Simulation summary

We ran MEAM (force field) on L12 FePd3 (space group Pm-3m) (-1.6% uniaxial strain along [110]) and found that its E_strain is 1.740 meV/atom and its uniaxial stress (+ tensile, − compressive) is -2.536 GPa.